With rev-vdW-DF2, we obtain for TaH(CH₃)₃Cl on Al-terminated Al₃Ta(110) a shortest Ta-Ta bond length at the adsorbate/surface interface of 2.74 Å, a closest Ta(ads)–Al(surf) contact of 2.85 Å, a closest C(ads)–Al(surf) contact of 2.11 Å, a closest Cl(ads)–Al(surf) contact of 2.44 Å, a closest H(ads)–Al(surf) contact of 1.72 Å and a d_max(Ta-C) within the adsorbate of 2.54 Å.